First-principles data

crystal; space group; method; result
Cu4Ga3AlSe8; P1; r²SCAN; "average net Bader charge per Cu atom 0.42 e; average net Bader charge per Ga atom 1.06 e; average net Bader charge per Al atom 2.20 e; average net Bader charge per Se atom -0.88 e"
ZnAl2S4; I-42m; r²SCAN; "average net Bader charge per Zn atom 0.96 e; average net Bader charge per Al atom 2.34 e; average net Bader charge per S atom -1.41 e"
Y4IrAg3; P4/mmm; r²SCAN; "average net Bader charge per Y atom 1.62 e; average net Bader charge per Ir atom -2.05 e; average net Bader charge per Ag atom -1.48 e"
TaV(PO4)3; R3c; r2SCAN+U; "average net Bader charge per Ta atom 3.18 e; average net Bader charge per V atom 2.38 e; average net Bader charge per P atom 3.92 e; average net Bader charge per O atom -1.44 e"